Crystal	Space group	Case	Method	Remark	Result
surface step MoO2Br2* + SiH3* → MoO2Br* + SiH3Br* on the silicon-terminated (110) face of Mo5Si3	-	-	optB88-vdW//rev-vdW-DF2	this method puts whole depositions too far uphill	ΔE of reaction with adsorbates at infinite separation 0.28 eV
one adsorbed F atom on an Mo(100) substrate	-	-	PBEsol	-	adatom–Mo bond length (shortest) at the most stable site 2.11 Å; vertical adatom height in the most favourable adsorption site, referenced to the clean surface's outermost atom 1.54 Å; Bader charge in the most favourable adsorption site -0.71 e; unsigned Hirshfeld spin moment of the adatom in its ground-state adsorption site 0.00 Bohr magnetons
TaN	P-6m2	cleavage through a sheet of Mo on Ta sites in the (10-10) plane, WC-type structure, 2.95 Mo per nm² or 1 per 4 primitive cells of the plane, neutral cell, cut between atomic planes 1.70 Å apart, with N outermost on one side and Ta on the other, with Mo in the crystal before cleaving	r2SCAN	r2SCAN probably overstates the clean faces' magnetism	Mo Bader charge 1.12 e; closest Mo-N contact 2.225 Å; elongation along the sheet normal -0.02 Å
amorphous indium zinc oxide with an atomic In:Zn ratio of 5:1	-	In atom (neighbours O at 2.01, 2.07, 2.08 and 2.13 Å; nearest metal In at 3.42 Å; 2.41 Å from the defect) at an O vacancy (charge +2; the missing O was bonded to 4 In; nearest metals In at 2.4 Å, In at 2.4 Å, In at 2.6 Å, In at 2.7 Å and In at 3.6 Å)	r2SCAN	such values missed their lab check, which had only other elements; a learned potential made the glass	¹¹⁵In nuclear quadrupole coupling constant (C_Q) -256 MHz; ηQ 0.81
beta-Si3N4	P63/m, #176	Si antisite on the N site adjacent to Si-site Mg, charge 0, spin 1/2, on the N site with 3 Si at a mean 1.73 Å, about Cs symmetry, nucleus: Si with 3 N at 1.75 to 1.76 Å, with the most spin	PBEsol on HSE06 geometries	-	∫(ρ↑ − ρ↓) dV over the atom's Voronoi cell 0.257 electrons
elementary step Si3H8(ads) + F(ads) → SiH3SiH2SiH2(ads) + HF(ads) on C54-TiSi2(111) (Si termination) precovered with 13.2 F nm⁻²	-	1.36 nm² cell	harmonic transition-state theory on RPBE//rev-vdW-DF2	the surface itself rearranges; the layer rearranges into a lower form than its reference; it may split as it lands; the layer has a lower arrangement that the search missed; the barrier may be too high, as the path starts above the reactants' lowest state; the search may have missed a lower arrangement of the layer; may include a further rebuilding of the surface; the layer is metastable; may be too fast, as any rise to the separated fragments isn't counted	log₁₀(k1/s⁻¹), forward step, per site with θ = 1 for each adsorbed reactant, T = 200 °C -16.5; log₁₀(k1/s⁻¹), forward step, per site with θ = 1 for each adsorbed reactant, T = 300 °C -11.6; log₁₀(k1/s⁻¹), forward step, per site with θ = 1 for each adsorbed reactant, T = 400 °C -8.1
interstitial hydrogen in low-density amorphous InGaZnO4 (5.53 g/cm³)	-	168-atom sample no. 3, Fermi level at the conduction band minimum, against ½H2	HISS	a learned potential made the glass; the activation energy is too high, to judge by measurements	combined formation (lowest) and long-range migration energy, E_f + Eb, in the +1 charge state 0.70 eV
monoclinic HfO2(-111) hydroxylated to 2.3 bridged and 2.3 terminal OH groups/nm²	-	N atom (in C8H20HfN2; bonded to 2 C and Hf, and to Hf of the surface) of the adsorbed product of the step O-H* + O-Hf(NEt2)3* → (O)2Hf(NEt2)2* + HNEt2 (earlier: Hf(NEt2)4 binds at O-H and loses NEt2 as HNEt2), coverage 0.76 per nm²	PBEsol ΔSCF on r2SCAN+rVV10 geometries	not checked against measurements; the product may have lower forms	nitrogen 1s core-electron binding-energy shift relative to N bonded to 2 C and Hf in gaseous Hf(NEt2)4 0.12 eV
initially clean W(110) surface with H at a coverage of 3.5 × 10¹⁴ cm⁻²	-	recoil ejection of WH from the surface, kick along the outward normal to the group WH as a whole with ligands that it shared with its neighbours, which has 10 W-W and 2 H-W bonds to the surface and whose W lies 1.06 Å below the highest atom, 0.85 nm² cell at 0 K	r2SCAN molecular dynamics	not checked against measurements	outward kinetic energy of escaped tungsten (estimated, 10.88 eV recoil) 0.11 eV; outward kinetic energy of escaped tungsten (estimated, 15.88 eV recoil) 5.26 eV
wurtzite AlN	P63mc, #186	Al-site Zr adjacent to Al-site B, charge 0, spin 1/2, about C1 symmetry, nucleus: Al with 4 N at 1.87 to 1.91 Å, 3.03 Å from the atom with the most spin	PBEsol on HSE06 geometries	the isotropic part lacks core polarization	isotropic hyperfine parameter a for ²⁷Al 48.6 MHz; ²⁷Al dipolar hyperfine coupling b (A∥ = a_iso + 2b) 0.29 MHz
clean Si0.5Ge0.5(100)-p(2×2) with buckled dimers	-	P atom (bonded to 3 H, and to Si of the surface) of intact adsorbed PH3, coverage 0.82 per nm²	r2SCAN ΔSCF on r2SCAN+rVV10 geometries	its lab check passed, but had no case like this; one random arrangement of the alloy	BE(P 2p3/2) relative to E_vac of the surface prior to adsorption (single-line experimental calibration) 136.81 eV
substitutional Nb–V_Ni pair diffusion along the Σ3 (112)[1-10] symmetric tilt grain boundary in CsCl-type NiAl	-	-	r2SCAN	not checked against measurements; a path might leave an antisite behind; may depend on the cell's width; a lower path may exist	[1-10] migration barrier 2.83 eV; lowest-direction migration energy relative to bulk 0.08 eV; migration barrier in the easiest direction minus the bulk's, plus the segregation energy -0.79 eV